DFT results

Q: What does PBEsol + Boltzmann transport give for B32 LiAl(110) with a flat, clean surface ((1×1) surface cell) (remark: the same calculation in r2SCAN missed its lab check on pure metals)?
A: The diffuseness 1 - p of electron scattering (share of drift momentum lost, 0 if specular) is 0.652, the added resistivity times thickness per surface of a thick film (averaged over current directions) is 37.79 μΩ cm nm, the added resistivity times thickness per surface of a thick film (current along [1-10]) is 23.70 μΩ cm nm, the added resistivity times thickness per surface of a thick film (current along [001]) is 51.14 μΩ cm nm, the diffuseness 1 - p of electron scattering (share of drift momentum lost, 0 if specular) (before relaxation) is 0.649 and the added resistivity times thickness per surface of a thick film (if it were fully diffuse) is 57.97 μΩ cm nm.

Q: What does PBEsol (partly with r2SCAN force constants) + T-matrix and Boltzmann transport give for an arsenic dopant on a boron site (As_{B}) in zinc-blende boron monophosphide (space group No. 216) (charge state 0, 1×10²⁰ defects per cm³) (remark: the same calculation in r2SCAN missed its lab check; rough, as its electronic state depends on the k-points)?
A: The lattice thermal conductivity at 300 K (with only the defect's mass change) is 171 W/(m K) and the lattice thermal conductivity at 300 K (with only the defect's force-constant change) is 178 W/(m K).

Task: estimate the HSE06 on r2SCAN geometries result for an In atom (bonded to 6 O; 2.59 Å from the defect) at interstitial H (charge +1; as a hydroxyl; nearest metals Ga at 2.3 Å, In at 2.6 Å, Ga at 2.6 Å, Zn at 2.7 Å and Ga at 2.9 Å) in amorphous InGaZnO4 (remark: such values missed their lab check, which had only other elements; a learned potential made the glass).
Answer: quadrupole coupling C_Q of ¹¹⁵In 180 MHz

Q: What does HSE06 (relaxed in HSE06) give for a-InGaZnO (In:Ga:Zn = 1:1:2) with one O atom replaced by Cl (O site, original bond lengths Ga–O 1.90 Å, Zn–O 2.08 and 2.25 Å, In–O 2.09 Å, EF at the CBM, referenced to ½Cl2 and ½O2) (remark: a learned potential made the glass; not checked against measurements; one site in one model; includes a lasting rearrangement of the glass)?
A: The formation energy (charge -1) is 2.61 eV.

Task: estimate the PW6B95-D3(BJ)//ωB97X-D3(BJ) result for the gas-phase silylation Pt(MeCp)(CH3)3 + SiH4 → Pt(MeCp)(SiH3)(CH3)2 + CH4 (remark: not checked against measurements).
Answer: reaction enthalpy at 298 K -126.2 kJ/mol

Q: What does DFT (LDA) give for the polar Pca2₁ phase of ZrO2 with 12.5 cat.% Ce ((111) thin film under +2% biaxial strain, one quasirandom Zr28Ce4O64 supercell) (remark: not checked against measurements)?
A: The mean static permittivity (at fixed strain) is 30.6, the static permittivity normal to the film (at fixed strain) is 29.3, the mean optical permittivity is 5.80, the static permittivity along the long axis a (at fixed strain) is 24.6, the static permittivity along b (at fixed strain) is 31.8 and the static permittivity along the polar axis c (at fixed strain) is 35.3.

Task: estimate the HSE06 on r2SCAN geometries result for an O atom (bonded to 1 In and 2 Ga; 3.15 Å from the defect) at an O vacancy holding one H (charge -1; as H on metal; the missing O was bonded to 3 In and 1 Zn; nearest metals Ga at 1.6 Å, In at 1.7 Å, In at 2.4 Å, Zn at 3.0 Å and In at 3.6 Å) in amorphous indium gallium zinc oxide with an atomic ratio of In:Ga:Zn = 2:1:1 (remark: such values missed their lab check; a learned potential made the glass; metals trap two of the electrons, and in HSE06 such forms are almost never as stable as charge +1; the sign means little, as η is near 1).
Answer: quadrupole coupling C_Q of ¹⁷O -5.01 MHz

Task: estimate the HISS result for a hydrogen interstitial (H_{i}) in hafnium dioxide (space group No. 29) (net magnetization 0 μB (q = +1), 1 μB (q = 0)) (remark: one charge is never the lowest (negative U)).
Answer: mass-weighted displacement ΔQ between the charge states (+1/0) 2.74 amu^½ Å and largest displacement of an atom between the charge states (+1/0) 0.45 Å

Task: estimate the harmonic transition-state theory on RPBE//rev-vdW-DF2 result for the reaction Cu(acac)2* → Cu(CH3C(O)CHC(CH2)O)(acac)* + H* on Al-terminated θ-CuAl2(001) (acac: acetylacetonate) (remark: it probably has a faster way to split).
Answer: log10 of the reaction probability per collision from the gas (300 °C) 0.0

Task: estimate the DFT-PBEsol result for Sc-substituted rutile TiO2 (8-f.u. supercell, 2 Sc_Ti, 1 oxygen vacancy) (epitaxial (001) film at +2% biaxial strain, lowest in energy of the configurations tested, Imm2, referred to ideal rutile axes, a ≤ b) (remark: not checked against measurements).
Answer: lattice constant a 4.743 Å, lattice constant b 4.743 Å, lattice constant c 3.007 Å, volume per formula unit 33.75 Å³ and largest deviation of a cell angle from 90° 3.8 degrees

Q: What does r2SCAN+rVV10 give for an O atom (in C5H2F6O2; bonded to H and C; donating an H bond to O) of reacted hexafluoroacetylacetone (enol) (turned into C6H5F6O2 (with CH3 from the slab, on Si)) on CH3-functionalized a-SiO2 with 4.1 Si-CH3 sites per nm² (adsorbate coverage of 0.69 per nm²) (remark: one small patch, and a learned potential made the glass; other products may be lower)?
A: The bond length O-H is 0.97 Å, the bond length O-C is 1.34 Å, the hydrogen-bond length from H to its acceptor (donated to O) is 1.99 Å and the height above the adsorbate-free surface's top heavy atom is -2.2 Å.

Q: What does r2SCAN+rVV10 with PBEsol's Born charges and ε∞ give for NaCl-type MgO with 2 Ca substituted for Mg per 16 formula units (one quasi-random cell, stress-free, space group Fmmm, pseudocubic axes a ≤ b ≤ c, single domain at 0 K and fixed strain) (remark: this method missed its lab check; r2SCAN+rVV10 misses the rise in permittivity seen in real (Be,Mg)O films)?
A: The mean static permittivity is 11.5, the static permittivity along a is 11.4, the static permittivity along b is 11.4 and the static permittivity along c is 11.6.

Task: estimate the DFT-r2SCAN result for As substituting for Si at the coincidence interface of B20 CoSi(001) with Ta-terminated WC-type TaN(0001) (one solute atom per 1.54 nm², matched at 8:21 surface cells, rotated by 0°, TaN strained by -0.5% and -1.5%) (remark: not checked against measurements; an idealized interface, with no sites tried inside the TaN; the host has moments that may be an artifact; the interface was relaxed in a higher electronic state; the conductor would break within itself first).
Answer: free-surface segregation energy from a substitutional site in bulk CoSi (negative if bound) (solute on the CoSi fracture surface) -1.72 eV

Task: estimate the DFT-r2SCAN result for LuOs2Si2 (space group No. 139) (remark: not checked against measurements).
Answer: electron-phonon coupling constant λ 0.382, transport electron-phonon coupling constant λ_tr (along a) 0.402, transport electron-phonon coupling constant λ_tr (along c) 0.430 and logarithmic average phonon energy ω_log 15.6 meV

Q: What does r2SCAN on HSE06 geometries give for a pair made of a boron dopant on a carbon site and a boron dopant on a carbon site (B_{C}–B_{C}) in 4H-carborundum (4H polytype, charge +1, spin 1/2, on the quasi-cubic site of C and the quasi-cubic site of C, about C1 symmetry, nucleus: B with 4 Si at 1.94 to 2.12 Å, part of the defect and with the most spin) (remark: probably depends on the cell's size)?
A: The quadrupole coupling eQVzz/h of ¹¹B is 2.61 MHz and the net spin on the atom (in its Voronoi cell) is 0.114 electrons.

Q: What does optB88-vdW//rev-vdW-DF2 give for the reaction SiH2CH3* → SiHCH3* + H* on Ru(0001) (remark: not checked against measurements; a bond is so stretched that an adsorbate may be little more than its pieces)?
A: The reaction energy (each species adsorbed separately) is -0.13 eV.

Q: What does one-shot HSE06 on r2SCAN+rVV10 orbitals and geometries give for a Pca2_1 Hf0.5Zr0.5O2 (001) slab in vacuum (6 cation layers) (P ∥ c, alternating Hf/Zr planes, 1×2 cell, 2 OH⁻ (+ face) and 2 H⁺ (− face) adsorbed per 53 Å²) (remark: not checked against measurements)?
A: The surface energy (mean of both faces, relative to the crystal and free H2O at 0 K) is 1.12 J/m², the energy relative to the bulk monoclinic (P21/c) phase and free H2O at 0 K is 375.6 meV per cation and the energy of the crystal that it was cut from relative to the bulk monoclinic (P21/c) phase is 66.7 meV per cation.

Q: What does DFT-r2SCAN give for ruthenium monoaluminide (space group No. 221) (uniaxial tension along [111] superimposed on a constant hydrostatic tensile stress of 2 GPa, other stress components relaxed, stress and strain relative to the hydrostatic state) (remark: run without spin, though a magnetic state lies lower at the highest stress; past the first instability in r2SCAN)?
A: The distance between the Ru-Al neighbours that the load stretches most (at 15% tensile strain) is 2.978 Å, the distance between the Ru-Al neighbours that the load stretches most (at 17.5% tensile strain) is 3.043 Å, the distance between the Ru-Al neighbours that the load stretches most (at 20% tensile strain) is 3.107 Å and the distance between the Ru-Al neighbours that the load stretches most (at 22.5% tensile strain) is 3.172 Å.

Q: What does DFT-PBEsol give for Si-doped rocksalt Al0.67Sc0.33N with Si on 18.8% of cation sites and charge-compensating cation vacancies on 6.25% (fully relaxed, single Al20Sc16Si9N48 SQS) (remark: the same calculation in HSE06 missed its lab check)?
A: The calculated band gap (counting any defect levels) is 1.34 eV.

Q: What does rev-vdW-DF2 give for the reaction CH2CH* → CH2C* + H* on Ni-terminated δ-Ni2Si(100) (axes b < a < c) (remark: not checked against measurements)?
A: The reaction energy (each species adsorbed separately) is 0.31 eV.

Q: What does binary-encounter-Bethe (BEB) theory on Hartree-Fock orbitals with an ωB97M-V threshold give for gaseous Ta(NMe2)5 (name: pentakis(dimethylamido)tantalum (PDMAT)) (remark: not checked against measurements; Hartree-Fock's electronic state may differ from DFT's)?
A: The peak total electron-impact ionization cross section is 43.4 Å² and the electron energy at the peak of the ionization cross section is 76 eV.

Task: estimate the PBEsol on r2SCAN geometries result for [0001](10-10) slip in boron nitride (space group No. 186) (interplanar spacing 1.47 Å at the slip plane) (remark: not checked against measurements; the true top may lie between two points; the crystal came apart on this path, so it's no barrier to slip).
Answer: unstable stacking fault energy (relaxed only along the normal) 8072 mJ/m²

Task: estimate the ωB97M-V//PBE0-D3(BJ) result for the gas-phase reaction Si3H8 + H2O → SiH2(SiH3)(OH) + SiH4 (remark: not checked against measurements; the barrier from the reactants' complex may be much higher).
Answer: activation enthalpy at 298 K (one step, from separated reactants) 156.8 kJ/mol, Gibbs energy of activation at 298 K and 1 bar (one step, from separated reactants) 200 kJ/mol, Gibbs energy of activation at 500 K and 1 bar (one step, from separated reactants) 229 kJ/mol and Gibbs energy of activation at 700 K and 1 bar (one step, from separated reactants) 257 kJ/mol

Q: What does DFT-r2SCAN give for a Zn atom (bonded to 4 O at 1.92 to 2.11 Å) in amorphous oxide of Ga and Zn in the atomic ratio 1:2 (no defects, quench #1) (remark: such values missed their lab check; a learned potential made the glass)?
A: The quadrupole coupling C_Q of ⁶⁷Zn is 20.4 MHz and the field-gradient asymmetry η is 0.47.